Calculated properties

| compound | space group | functional | magnetic moment [μB per atom] |
|---|---|---|---|
| Ba1 Ge1 Pt1 | P2₁3, cubic | r2SCAN meta-GGA | 0.0 |